Simulation summary

- HgZnS2 [No. 156], -3% biaxial strain in the (0001) plane: TPSS energy relative to the unstrained cell 15.36 meV/atom, mean in-plane stress, positive in tension -2.852 GPa
- Ti2GeSi3 [No. 21], +1.5% uniaxial strain along [001], other dimensions held: r2SCAN (remark: doubtful: the average over energy may be far from the value at the Fermi level itself, and can even change the other way) density of states within about 0.4 eV of the Fermi level 0.348 states/eV per atom
- Nd2S3 [P-3m1]: PBEsol largest spin moment on one atom 2.900 μB
- ZrPtSe4 [No. 10], +2.25% shear strain between [001] and [010]: r2SCAN+rVV10 energy relative to the unstrained cell 1.132 meV/atom, shear stress 0.693 GPa